When orthorhombic SrBi2Ta2O9(100) with an orthorhombic Ca3Ti2O7(100) overlayer is calculated with r2SCAN+rVV10, the smallest cross-interface atomic separation is 2.30 Å and the potential step due to the interface dipole is -3.20 eV.

When cubic NaI(100) with a cubic Au(100) overlayer is calculated with r2SCAN+rVV10, the smallest cross-interface atomic separation is 3.01 Å and the potential step due to the interface dipole is 1.02 eV.

When hexagonal CdSe(0001)A with a trigonal Sc2C(0001) overlayer is calculated with r2SCAN+rVV10, the smallest cross-interface atomic separation is 2.61 Å and the potential step due to the interface dipole is 0.281 eV.

We ran r2SCAN+rVV10 on cubic CuBr(100) with a tetragonal MnPt(001) overlayer and found that its smallest cross-interface atomic separation is 2.55 Å and its potential step due to the interface dipole is -0.410 eV.

We ran r2SCAN+rVV10 on tetragonal MgF2(101) with an orthorhombic Cu3Sn(100) overlayer and found that its smallest cross-interface atomic separation is 2.33 Å and its potential step due to the interface dipole is 0.512 eV.

When Pnma NiGe(101) on Fm-3m K2Te(110) is calculated with r2SCAN+rVV10, the smallest cross-interface atomic separation is 2.57 Å and the potential step due to the interface dipole is 2.17 eV.

We ran r2SCAN+rVV10 on tetragonal AgInS2(110) with a hexagonal Hf5Ge3(10-10) overlayer and found that its smallest cross-interface atomic separation is 2.51 Å and its potential step due to the interface dipole is -1.66 eV.

When triclinic HfZrO4(001) [baddeleyite (001)] with a cubic ScS(100) overlayer is calculated with r2SCAN+rVV10, the smallest cross-interface atomic separation is 2.06 Å and the potential step due to the interface dipole is -0.521 eV.

We ran r2SCAN+rVV10 on P63/mmc RhTe(10-10) on P-3m1 CaI2(0001) and found that its smallest cross-interface atomic separation is 3.92 Å and its potential step due to the interface dipole is 0.187 eV.

When monoclinic BaBiO3(010) with a hexagonal Cr2AlC(10-10) overlayer is calculated with r2SCAN+rVV10, the smallest cross-interface atomic separation is 1.62 Å and the potential step due to the interface dipole is -0.160 eV.

We ran r2SCAN+rVV10 on cubic Cs2PbCl6(111) with a hexagonal C(0001) overlayer and found that its smallest cross-interface atomic separation is 3.45 Å and its potential step due to the interface dipole is -1.30 eV.

When Pnma Co2Si(001) on F-43m ZnTe(110) is calculated with r2SCAN+rVV10, the smallest cross-interface atomic separation is 2.41 Å and the potential step due to the interface dipole is 0.390 eV.